Calculated properties

r²SCAN+rVV10 run on La3Sb2O (space group Pnma, no. 62) finished: shortest La–O bond length = 2.33 Å, shortest La–Sb bond length = 3.22 Å
r²SCAN run on Yb2MgS4 thiospinel finished: shortest Mg–S bond length = 2.47 Å, shortest Yb–S bond length = 2.70 Å
r²SCAN run on Y2Zn2In (space group P4/mbm, no. 127) finished: closest Zn–Zn contact distance = 2.50 Å, shortest Zn–In bond length = 2.85 Å, shortest Y–Zn bond length = 3.02 Å
r²SCAN+U run on NaTl2CrF6 (space group Fm-3m, no. 225) finished: shortest Cr–F bond length = 1.92 Å, shortest Na–F bond length = 2.29 Å, shortest Tl–F bond length = 2.98 Å
r²SCAN run on Pd14ZnAl (space group P4/mmm, no. 123) finished: shortest Pd–Al bond length = 2.70 Å, closest Pd–Pd contact distance = 2.70 Å, shortest Pd–Zn bond length = 2.71 Å
r²SCAN run on Ba3PtZn3 (space group C2/m, no. 12) finished: shortest Pt–Zn bond length = 2.63 Å, closest Zn–Zn contact distance = 2.84 Å, shortest Ba–Zn bond length = 3.26 Å
r²SCAN+rVV10 run on NaSrPS4 (space group P21/m, no. 11) finished: shortest P–S bond length = 2.03 Å, shortest Na–S bond length = 2.92 Å, shortest Sr–S bond length = 2.97 Å
r²SCAN+U run on Ca2BiNiO6 (space group P21/m, no. 11) finished: shortest Ni–O bond length = 1.96 Å, shortest Bi–O bond length = 2.06 Å, shortest Ca–O bond length = 2.30 Å
r²SCAN+rVV10 run on CaGa2Sb2 (space group P63/mmc, no. 194) finished: closest Ga–Ga contact distance = 2.44 Å, shortest Ga–Sb bond length = 2.69 Å, shortest Ca–Sb bond length = 3.21 Å
r²SCAN run on Sr5RhAg2 (space group C2/c, no. 15) finished: shortest Sr–Rh bond length = 2.95 Å, shortest Sr–Ag bond length = 3.23 Å
r²SCAN+U run on Ca2ScWO6 (space group C2/m, no. 12) finished: shortest W–O bond length = 1.92 Å, shortest Sc–O bond length = 2.07 Å, shortest Ca–O bond length = 2.36 Å
r²SCAN+rVV10 run on Ba4OI6 (space group P63mc) finished: shortest Ba–O bond length = 2.52 Å, shortest Ba–I bond length = 3.48 Å
r²SCAN run on Sr2AgTcO6 (space group P21/c) finished: shortest Tc–O bond length = 1.88 Å, shortest Ag–O bond length = 2.26 Å, shortest Sr–O bond length = 2.46 Å
r²SCAN run on CsBa2NpO5 (space group Immm, no. 71) finished: shortest Np–O bond length = 2.12 Å, shortest Ba–O bond length = 2.61 Å, shortest Cs–O bond length = 3.34 Å
r²SCAN run on Na3UNp2S6 (space group C2/m, no. 12) finished: shortest U–S bond length = 2.81 Å, shortest Np–S bond length = 2.83 Å, shortest Na–S bond length = 2.94 Å
r²SCAN run on BaCa2Ga2Ge2 (space group Immm, no. 71) finished: shortest Ga–Ge bond length = 2.54 Å, shortest Ca–Ge bond length = 3.08 Å, shortest Ba–Ga bond length = 3.43 Å